According to r²SCAN+rVV10, a single Ti adatom on free-standing pristine monolayer 1H-MoS₂ under 4% biaxial tensile strain (at its final position after adsorption) (remark: the spin state depends on the k-mesh) has a Hirshfeld atomic spin moment, Ti of 1.85 μB and a N↑ − N↓ of 4 μB.
According to r²SCAN+rVV10, one Ti atom on free-standing pristine graphene, at 2% biaxial tension (where it lands) (remark: the spin state depends on the k-mesh) has a Hirshfeld atomic spin moment, Ti of 2.49 μB and a N↑ − N↓ of 2.96 μB.
At the r²SCAN+rVV10 level, a single Ti adatom on free-standing pristine monolayer 1H-WSe₂ under 6% biaxial tensile strain (at its final position after adsorption) (remark: the spin state depends on the k-mesh) shows a Hirshfeld atomic spin moment, Ti of 2.01 μB and a N↑ − N↓ of 2 μB.